DFT results

- Al (Fm-3m), substitutional-interstitial Mo-O pair (Mo on the Al site), 3.44 Å pair in a 108-site cell, 2 host atoms common to both first shells, O–Al coordination number 4: r2SCAN meta-GGA (remark: not checked against measurements; may not be converged with the k-mesh) binding energy (positive if they attract) 0.001 eV
- Ca adatom on free-standing 1H-MoS2 monolayer with a Mo monovacancy: rev-vdW-DF2 on r2SCAN+rVV10 geometries (remark: the same calculation in r2SCAN+rVV10 missed its lab check) binding energy (at its deepest site, against the free atom, positive if bound) 6.04 eV, energy relative to the free atom (at the transition state for passing through) -4.36 eV, energy relative to an adatom on the pristine sheet (at its deepest site) -4.69 eV, energy relative to an adatom on the pristine sheet (at the transition state for passing through) -3.01 eV
- free-standing monolayer 1H-MoS2 with one Re_Mo substitutional defect and one adsorbed Fe atom: RPBE on r2SCAN+rVV10 geometries (remark: the same calculation in r2SCAN+rVV10 missed its lab check) binding energy (at its deepest site, against the free atom, positive if bound) 2.14 eV, energy relative to the free atom (at the transition state for passing through) 0.05 eV, energy relative to an adatom on the pristine sheet (at its deepest site) -0.57 eV, energy relative to an adatom on the pristine sheet (at the transition state for passing through) 1.62 eV
- Mo (Im-3m), substitutional-interstitial Ti-N pair (Ti on the Mo site), supercell with 108 lattice sites: r2SCAN meta-GGA (remark: not checked against measurements; the interaction reaches far, so further shells and periodic images may matter) binding energy (of the most stable configuration found, positive if they attract) 0.610 eV
- single Zr atom on free-standing graphene with a divacancy, 4 rim atoms replaced by N and O in turn: rev-vdW-DF2 on r2SCAN+rVV10 geometries (remark: the same calculation in r2SCAN+rVV10 missed its lab check) binding energy (at its deepest site, against the free atom, positive if bound) 7.69 eV, energy relative to the free atom (at the transition state for passing through) -4.69 eV, energy relative to an adatom on the pristine sheet (at its deepest site) -5.54 eV, energy relative to an adatom on the pristine sheet (at the transition state for passing through) -2.54 eV
- one V atom on free-standing pristine monolayer 1H-MoS2: HSE06+rVV10 on r2SCAN+rVV10 geometries (remark: the same calculation in r2SCAN+rVV10 missed its lab check) binding energy (at its deepest site, against the free atom, positive if bound) 2.01 eV, energy relative to the free atom (at the transition state for passing through) 0.47 eV
- Cu (Fm-3m), O_i–S_Cu defect pair, pair at 2.64 Å in a cell of 108 lattice sites, no bridging host atoms, 5 Cu in the first shell of O: PBEsol on rescaled r2SCAN geometries (remark: not checked against measurements) binding energy (positive if they attract) 0.182 eV
- isolated nickel atom on a free-standing hexagonal BN monolayer with a quadruple vacancy, formed by removing one B atom and the three atoms bonded to it: HSE06+rVV10 on r2SCAN+rVV10 geometries (remark: the same calculation in r2SCAN+rVV10 missed its lab check) binding energy (at its deepest site, against the free atom, positive if bound) 3.10 eV, energy relative to an adatom on the pristine sheet (at its deepest site) -2.87 eV
- one Cr atom on free-standing pristine monolayer 1H-MoSe2: rev-vdW-DF2 on r2SCAN+rVV10 geometries (remark: the same calculation in r2SCAN+rVV10 missed its lab check) binding energy (at its deepest site, against the free atom, positive if bound) 1.14 eV, energy relative to the free atom (at the transition state for passing through) 0.00 eV
- one Co atom on free-standing monolayer 1H-MoSe2 with O in place of one Se of the upper face: RPBE on r2SCAN+rVV10 geometries (remark: the same calculation in r2SCAN+rVV10 missed its lab check) binding energy (at its deepest site, against the free atom, positive if bound) 1.32 eV, energy relative to the free atom (at the transition state for passing through) 0.13 eV, energy relative to an adatom on the pristine sheet (at its deepest site) 0.26 eV, energy relative to an adatom on the pristine sheet (at the transition state for passing through) 1.71 eV
- one lithium atom on an unsupported 1H-WSe2 monolayer with two neighbouring columns of selenium removed: RPBE on r2SCAN+rVV10 geometries (remark: the same calculation in r2SCAN+rVV10 missed its lab check) binding energy (at its deepest site, against the free atom, positive if bound) 1.95 eV, energy relative to the free atom (at the transition state for passing through) -0.64 eV, energy relative to an adatom on the pristine sheet (at its deepest site) -1.26 eV, energy relative to an adatom on the pristine sheet (at the transition state for passing through) 0.04 eV
- lone potassium atom on a free-standing one-layer 1H-MoSe2 membrane with one missing Se atom in the top face: r2SCAN+rVV10 (remark: this method missed its lab check) binding energy (at its deepest site, against the free atom, positive if bound) 2.80 eV, energy relative to the free atom (at the transition state for passing through) 5.07 eV, energy relative to bulk K (at its deepest site) -1.87 eV, energy relative to bulk K (at the transition state for passing through) 5.99 eV, energy relative to an adatom on the pristine sheet (at its deepest site) -1.18 eV, energy relative to an adatom on the pristine sheet (at the transition state for passing through) 6.68 eV
- Ir (Fm-3m), substitutional-interstitial Al-C pair (Al on the Ir site), supercell with 108 lattice sites: RPBE on rescaled r2SCAN geometries (remark: not checked against measurements; the interaction reaches far, so further shells and periodic images may matter) binding energy (of the most stable configuration found, positive if they attract) 0.166 eV
- single-atom Au on a suspended graphene sheet with a 4N-substituted divacancy rim: rev-vdW-DF2 on r2SCAN+rVV10 geometries (remark: the same calculation in r2SCAN+rVV10 missed its lab check) binding energy (at its deepest site, against the free atom, positive if bound) 3.25 eV, energy relative to an adatom on the pristine sheet (at its deepest site) -2.87 eV
- single K atom on freestanding pristine monolayer 1H-TaS2: r2SCAN+rVV10 on rev-vdW-DF2 geometries (remark: this method missed its lab check; noisy, as this method makes the sheet falsely magnetic) binding energy (at its deepest site, against the free atom, positive if bound) 3.51 eV, energy relative to the free atom (at the transition state for passing through) 5.00 eV
- Li adatom on a free-standing h-BN monolayer with a 21.8° 5-7 grain boundary with N-N bonds: HSE06+rVV10 on r2SCAN+rVV10 geometries (remark: the same calculation in r2SCAN+rVV10 missed its lab check) binding energy (at its deepest site, against the free atom, positive if bound) 0.69 eV, energy relative to the free atom (at the transition state for passing through) 1.54 eV, energy relative to an adatom on the pristine sheet (at its deepest site) -0.56 eV, energy relative to an adatom on the pristine sheet (at the transition state for passing through) 1.68 eV
- single Ni atom on freestanding pristine monolayer 1H-WSe2: HSE06+rVV10 on r2SCAN+rVV10 geometries (remark: the same calculation in r2SCAN+rVV10 missed its lab check) binding energy (at its deepest site, against the free atom, positive if bound) 1.78 eV, energy relative to the free atom (at the transition state for passing through) -0.29 eV
- one Ga atom on free-standing monolayer 1H-MoSe2 with two neighbouring empty Se columns: RPBE on r2SCAN+rVV10 geometries (remark: the same calculation in r2SCAN+rVV10 missed its lab check) binding energy (at its deepest site, against the free atom, positive if bound) 2.24 eV, energy relative to the free atom (at the transition state for passing through) -2.04 eV, energy relative to an adatom on the pristine sheet (at its deepest site) -1.66 eV, energy relative to an adatom on the pristine sheet (at the transition state for passing through) -1.46 eV
- one Pb atom on free-standing graphene with a four-atom hole (one C and its three neighbours) whose 6 rim atoms each carry one H: r2SCAN+rVV10 (remark: this method missed its lab check) binding energy (at its deepest site, against the free atom, positive if bound) 1.28 eV, energy relative to the free atom (at the transition state for passing through) 0.41 eV, energy relative to bulk Pb (at its deepest site) 1.83 eV, energy relative to bulk Pb (at the transition state for passing through) 3.51 eV, energy relative to an adatom on the pristine sheet (at its deepest site) -0.80 eV, energy relative to an adatom on the pristine sheet (at the transition state for passing through) 0.88 eV
- one Mo atom on free-standing graphene with a divacancy rebuilt as three pentagons and three heptagons: r2SCAN+rVV10 (remark: this method missed its lab check) binding energy (at its deepest site, against the free atom, positive if bound) 1.95 eV, energy relative to bulk Mo (at its deepest site) 4.05 eV, energy relative to an adatom on the pristine sheet (at its deepest site) -1.65 eV
- Bi adatom on free-standing 1H-WSe2 monolayer with a W monovacancy: RPBE on r2SCAN+rVV10 geometries (remark: the same calculation in r2SCAN+rVV10 missed its lab check) binding energy (at its deepest site, against the free atom, positive if bound) 1.98 eV, energy relative to the free atom (at the transition state for passing through) 0.24 eV, energy relative to an adatom on the pristine sheet (at its deepest site) -2.04 eV, energy relative to an adatom on the pristine sheet (at the transition state for passing through) 0.18 eV
- free-standing defect-free graphene with one Ti adatom, at 2% biaxial tensile strain: RPBE on r2SCAN+rVV10 geometries (remark: the same calculation in r2SCAN+rVV10 missed its lab check) binding energy (at its deepest site, against the free atom, positive if bound) 1.35 eV, energy relative to the free atom (at the transition state for passing through) 4.76 eV
- one Au atom on free-standing monolayer 1H-MoTe2 with one Te vacancy in the upper face: r2SCAN+rVV10 (remark: this method missed its lab check) binding energy (at its deepest site, against the free atom, positive if bound) 3.94 eV, energy relative to the free atom (at the transition state for passing through) -0.54 eV, energy relative to bulk Au (at its deepest site) -0.12 eV, energy relative to bulk Au (at the transition state for passing through) 3.28 eV, energy relative to an adatom on the pristine sheet (at its deepest site) -2.55 eV, energy relative to an adatom on the pristine sheet (at the transition state for passing through) 0.86 eV
- single Ir atom on suspended h-BN monolayer with a tetravacancy centred on one N whose 6 edge atoms are substituted by O: RPBE on r2SCAN+rVV10 geometries (remark: the same calculation in r2SCAN+rVV10 missed its lab check) binding energy (at its deepest site, against the free atom, positive if bound) -0.03 eV, energy relative to the free atom (at the transition state for passing through) 1.12 eV, energy relative to an adatom on the pristine sheet (at its deepest site) 0.26 eV, energy relative to an adatom on the pristine sheet (at the transition state for passing through) 1.35 eV
- one Pd atom on free-standing monolayer 1H-WSe2 with two neighbouring Se vacancies in the upper face: r2SCAN+rVV10 (remark: this method missed its lab check) binding energy (at its deepest site, against the free atom, positive if bound) 4.70 eV, energy relative to the free atom (at the transition state for passing through) -0.22 eV, energy relative to bulk Pd (at its deepest site) -0.26 eV, energy relative to bulk Pd (at the transition state for passing through) 4.22 eV, energy relative to an adatom on the pristine sheet (at its deepest site) -2.44 eV, energy relative to an adatom on the pristine sheet (at the transition state for passing through) 2.04 eV
- one Ga adatom on unsupported graphene with a tri-vacancy: r2SCAN+rVV10 (remark: this method missed its lab check) binding energy (at its deepest site, against the free atom, positive if bound) 5.19 eV, energy relative to bulk Ga (at its deepest site) -2.16 eV, energy relative to an adatom on the pristine sheet (at its deepest site) -4.20 eV
- one Ru adatom on unsupported graphene with a tri-vacancy: HSE06+rVV10 on r2SCAN+rVV10 geometries (remark: the same calculation in r2SCAN+rVV10 missed its lab check) binding energy (at its deepest site, against the free atom, positive if bound) 7.69 eV, energy relative to the free atom (at the transition state for passing through) -7.60 eV, energy relative to an adatom on the pristine sheet (at its deepest site) -6.33 eV, energy relative to an adatom on the pristine sheet (at the transition state for passing through) -6.24 eV
- one Ru atom on free-standing monolayer 1H-MoS2 with two S vacancies, one in each face and as close as they can be, at 6% biaxial tension: r2SCAN+rVV10 (remark: this method missed its lab check) binding energy (at its deepest site, against the free atom, positive if bound) 6.77 eV, energy relative to the free atom (at the transition state for passing through) -6.20 eV, energy relative to bulk Ru (at its deepest site) -0.09 eV, energy relative to bulk Ru (at the transition state for passing through) 0.48 eV, energy relative to an adatom on the pristine sheet (at its deepest site) -3.51 eV, energy relative to an adatom on the pristine sheet (at the transition state for passing through) -2.94 eV
- single Ir atom on free-standing graphene with a divacancy, 4 rim atoms replaced by N and O in turn: RPBE on r2SCAN+rVV10 geometries (remark: the same calculation in r2SCAN+rVV10 missed its lab check) binding energy (at its deepest site, against the free atom, positive if bound) 3.19 eV, energy relative to an adatom on the pristine sheet (at its deepest site) -2.54 eV
- one Al atom on free-standing monolayer 1H-MoS2 with one Mo vacancy: rev-vdW-DF2 on r2SCAN+rVV10 geometries (remark: the same calculation in r2SCAN+rVV10 missed its lab check) binding energy (at its deepest site, against the free atom, positive if bound) 7.20 eV, energy relative to an adatom on the pristine sheet (at its deepest site) -5.71 eV
- Ta (Im-3m), H-N pair (interstitial H and interstitial N), 108-site supercell: RPBE on rescaled r2SCAN geometries (remark: not checked against measurements) binding energy (of the most stable configuration found, positive if they attract) 0.054 eV
- lone iron atom on a free-standing one-layer 1H-MoSe2 membrane with one missing Se atom in the top face: HSE06+rVV10 on r2SCAN+rVV10 geometries (remark: the same calculation in r2SCAN+rVV10 missed its lab check) binding energy (at its deepest site, against the free atom, positive if bound) 3.54 eV, energy relative to the free atom (at the transition state for passing through) -1.10 eV, energy relative to an adatom on the pristine sheet (at its deepest site) -2.81 eV, energy relative to an adatom on the pristine sheet (at the transition state for passing through) -0.37 eV